Simulation summary

orthorhombic Fe₂InPb [#44] by PET-OMat-S (machine-learned potential) → bulk modulus 72 GPa
tetragonal HfPd₂Al [#139] by HSE06 → density of states within about 0.4 eV of the Fermi level 0.417 states/eV per atom
Pb3Sb2S4Te2 [R-3m] by BEEF-vdW → formation energy -0.43 eV/atom
rhombohedral ordered MgSe₀.₇₅Te₀.₂₅ [#160] by r2SCAN → calculated band gap 2.21 eV